Simulation summary

Si(100)-(2×1):F with one F on each dimer atom, etch step F2(g) → F (on a further Si and a further Si) + F (on its neighbour Si), with the surface's Si-Si parted (the first reaction of F2 near the Si-Si dimer bond of (*Si)2(*SiF)SiF), 1.18 nm² cell
functional: RPBE//r2SCAN+rVV10
remark: not checked against measurements
adsorption energy before reaction (negative if bound): 0.27 eV
reaction energy (from the separated reactants to the product): -5.65 eV

a-SiO₂ (1.4 free OH nm⁻²), etch step (*O)3Si(OH) + HCl(g) → (*O)2SiCl(OH) + *OH (HCl breaking the Si-O back bond), at the Si that starts bonded to O at 1.62, O at 1.64, O at 1.64 and O at 1.66 Å, whose 1.66 Å bond breaks, 1.45 nm² cell
functional: HSE06-D3(BJ)//r2SCAN+rVV10
remark: not checked against measurements; one patch of a glass that a learned potential made; one site of one small amorphous model; the surface is metastable, as it has a lower form
adsorption energy before reaction (negative if bound): -0.49 eV